1. polar orthorhombic hafnium dioxide (Pca2_1), substitutional Mg impurity at the Hf site, charge -1, spin 1/2, about C1 symmetry, nucleus: Hf with 7 O at 2.02 to 2.26 Å, 2.26 Å from the atom with the most spin: DD-PBE0 on HSE06 geometries (remark: this charge is never the stable one; the electron may be partly the host's own) Voronoi spin population of the atom -0.011 electrons